First-principles data

At the SevenNet-l3i5 (machine-learned potential) level, neutral Ir on the Zr site in Ir1 Pt3 Si4 Zr2 [P-4m2] (40-atom cell, from the pure elements) shows a formation enthalpy of 3.0 eV.
At the GGA-PBEsol level, a neutral P self-interstitial in Mo2 P3 [P-6m2] (35-atom cell, P-rich) shows a formation enthalpy of 4.3 eV.